* Mg3FeSi2O8 (Pmc2_1, #26), +2.25% uniaxial deformation along [010], cell otherwise fixed: PBEsol theoretical bandgap 0.22 eV